Crystal	Symmetry	System	Theory	Remark	Electron effective mass [m_e]	experiment
Al3Ga2NAs4	I-4m2, tetragonal	-	DFT (LDA)	-	0.05	-
27R-SiC	-	-0.8% axial strain in the [11-20] direction	GFN1-xTB (tight binding)	doubtful	0.57	unstrained SiC (α, wurtzite, P63mc): electron mass = 0.6 m_e
yttrium scandium gallium nitride Y6ScGaN8	P2/m, monoclinic	+2.4% (001) biaxial strain, out-of-plane dimension fixed	DFT-PBEsol	doubtful: the gap is so narrow that the bands may be inverted	0.20	-
magnesium zinc oxide MgZnO2	P3m1, trigonal	(10-10) biaxial strain, ε = -2%	DFT-PBEsol	-	0.24	-
barium lanthanum niobium oxide Ba2LaNbO6	C2/m, monoclinic	-3% (100) biaxial strain, out-of-plane dimension fixed	PW91	-	0.73	-
BiAgCs2Cl6 double perovskite	Fm-3m, cubic	-3.6% (111) biaxial strain, out-of-plane dimension fixed	DFT (LDA)	-	0.36	-
ideal beta-cristobalite SiO2	-	-	WC	-	0.60	SiO2 (amorphous): electron mass = 0.5 m_e (film, tunnelling effective mass, thermally grown thin oxide, Fowler-Nordheim tunnelling)
Pb2SnTiO6	I4mm	-	PBEsol+U	-	0.32	-
PtZrTiS6	-	sheet	DFT-r2SCAN	-	1.15	-
CsO3Cl	Pnma, orthorhombic	(001) biaxial strain, ε = +1.2%	DFT-PBEsol	-	2.15	-
Ge2SiN4	Cc, monoclinic	-	DFT-PBE	-	0.30	-
Hf2GeSiO8	I-4	-	WC	-	1.13	-
magnesium zinc sulfide Mg6ZnS7	R-3m, rhombohedral	+1.5% uniaxial deformation along [0001], cell otherwise fixed	DFT-PBE	-	0.41	-
CaCrO4	I41/amd	-1.5% biaxial strain in the (001) plane	revPBE	-	1.45	-
Mo2SeS3	-	sheet, uniaxial ε = +0.8% along the shortest lattice translation	PW91	-	0.50	-
barium lead titanium oxide Ba2PbTiO6	Pmm2, orthorhombic	-2.4% axial strain in the [100] direction	DFT-r2SCAN	-	0.28	-
Sn2SiGeO8	Cmmm	-	DFT-r2SCAN	-	0.25	-
zirconium tin oxide ZrSnO4	C2, monoclinic	+1.5% (001) biaxial strain, out-of-plane dimension fixed	LAK	doubtful: a control may not isolate what it is meant to, or may not be quite as described	0.68	-
potassium tantalum niobium oxide K2TaNbO6	P4/mmm, tetragonal	-	WC	doubtful	0.40	-
Zr2As3PS12	Pm, monoclinic	-	DFT-PBE	-	0.84	-
indium gallium selenide InGaSe2	P3m1, trigonal	-3% axial strain in the [11-20] direction	r2SCAN+rVV10	-	0.12	-
CuPt-ordered Ga2PAs	-	(0001) biaxial strain, ε = +1.5%	DFT-PBE	-	0.05	-
lithium silver fluoride Li3Ag2F5	Immm, orthorhombic	(001) biaxial strain, ε = +0.8%	DFT-r2SCAN	-	0.94	-
copper silver chloride CuAgCl2	P-4m2, tetragonal	-	MS2	-	0.22	-